Simulation summary

At the DFT-HSE06 level, C2N4TaZr5 [P-6m2] shows a D(E) averaged from about 0.4 eV below to about 0.4 eV above EF of 0.195 states/eV per atom.
At the DFT-HSE06 level, a V_Cu^{×} center (site 1 of 3) in Au3Cu5 [Cmmm] (supercell size: 32 atoms) shows a D(E) averaged from about 0.4 eV below to about 0.4 eV above EF of 0.218 states/eV per atom.
At the DFT-r2SCAN level, a Zn_Ga^{×} center in Ag3GaMgZn [P2_1/m] (supercell size: 36 atoms) shows a D(E) averaged from about 0.4 eV below to about 0.4 eV above EF of 0.259 states/eV per atom.
At the DFT-r2SCAN level, NbV4Pt5 [P4/mmm] shows a D(E) averaged from about 0.4 eV below to about 0.4 eV above EF of 0.731 states/eV per atom.
At the BEEF-vdW level, Sb substituting for Sn in In3Sn [I4/mmm] (1 in 8) (remark: doubtful) shows a D(E) averaged from about 0.4 eV below to about 0.4 eV above EF of 0.421 states/eV per atom.
According to DFT (LDA), Bi substituting for Ca in CaCu2O3 [Pmmn] (1 in 8) has a D(E) averaged from about 0.4 eV below to about 0.4 eV above EF of 0.292 states/eV per atom.
At the vdW-DF level, a neutral La-on-Cu antisite in LaCuO3 [R-3c] (40-atom cell) shows a D(E) averaged from about 0.4 eV below to about 0.4 eV above EF of 0.281 states/eV per atom.
At the DFT-PBEsol level, Pt5InBi [P4/mmm] shows a D(E) averaged from about 0.4 eV below to about 0.4 eV above EF of 0.404 states/eV per atom.
At the LDA (VWN) level, an Al_Hf^{×} center in ordered HfGa0.5Al1.5 [R-3m] (supercell size: 24 atoms) shows a D(E) averaged from about 0.4 eV below to about 0.4 eV above EF of 0.394 states/eV per atom.
At the optB86b-vdW level, Ba2O6RuTa [P4/mmm] shows a D(E) averaged from about 0.4 eV below to about 0.4 eV above EF of 0.283 states/eV per atom and a maximum atom-resolved spin moment of 0.000 Bohr magnetons.
At the DFT-r2SCAN level, a N_i^{×} center in AgCo2Ru [P3m1] (supercell size: 36 atoms) shows a D(E) averaged from about 0.4 eV below to about 0.4 eV above EF of 0.817 states/eV per atom, an electron spin polarization in an energy window around EF of -19.50 %, a net spin magnetic moment per cell of 27.73 Bohr magnetons and a maximum atom-resolved spin moment of 1.889 Bohr magnetons.
According to HISS, CuAuSn [I4/mmm] has a D(E) averaged from about 0.4 eV below to about 0.4 eV above EF of 0.228 states/eV per atom.